Computed values

- PdSe<sub>2</sub>(010) surface (No. 205), 9.4-Å-thick slab: DFT-PBEsol γ<sub>surf</sub> 0.35 J/m²
- Ti<sub>3</sub>Co<sub>3</sub>GeSi<sub>2</sub> (No. 174), silicon-site antimony (Sb<sub>Si</sub>) (next to 3 Co and 6 Ti), 1/6 substitution: DFT-PBE (remark: doubtful: it includes the strain energy of another functional's geometry) energy of substitution 1.81 eV
- WZ AlAs, arsenic-site selenium (Se<sub>As</sub>), 1/18 substitution: DFT-PBEsol lattice constant a 4.030 Å, unit-cell parameter c 6.526 Å, average distance from the dopant site to its 4 nearest neighbors 2.543 Å, ΔV/V (per-atom volumes) 0.158 %
- C11b WSi<sub>2</sub>(100) surface, 4.8-Å-thick slab: DFT-PBE mean distance to the closest neighbouring atom 2.560 Å, film thickness measured between the outermost atomic centers 3.159 Å, shortest interatomic contact 2.549 Å